Computed values

| compound | space group | case | theory | remark | workfunction [eV] |
|---|---|---|---|---|---|
| AgPt4(110) | C2/m | 7.8 Å thick film | TM | - | 5.21 |
| GaMg2(10-10) | R32 | 7.7 Å thick film | DFT (PBEsol) | - | 3.46 |
| La5RuSn2(010) | Pbam | 6.2 Å thick film | r2SCAN meta-GGA | - | 2.80 |
| NbSnTa(100) | I4mm | 12.3 Å thick film | r2SCAN meta-GGA | - | 3.91 |
| LaCuAlSi2 | I-4m2 | (100) surface, 6.1 Å film | HSEsol | - | 3.84 |
| 2H-NbTe2 | - | 2D form, layer count 3 | HISS | - | 5.38 |
| Sr2Ru3O8 | C2/m | (110) surface, 5.4 Å film | DFT (PBEsol) | doubtful | 3.59 |
| CaS2Y | - | (110)-oriented slab, approx. thickness: 11 Å, orientation: {100} (parent cubic basis), substitution: Sr for outermost Ca | DFT (PBEsol) | doubtful | 1.90 |
| InPd2Tm2(100) | P4/mbm | 3.8 Å thick film | DFT (PBEsol) | - | 2.97 |
| Al4CuNi2(11-20) | R-3m | 10.1 Å thick film | DFT (PBEsol) | - | 4.67 |
| CuGaPt2Sr(100) | I-4m2 | 8.3 Å thick film | r2SCAN meta-GGA | - | 3.61 |
| N5Nb3Ti2(001) | C2/m | 4.8 Å thick film | DFT (PBEsol) | - | 3.50 |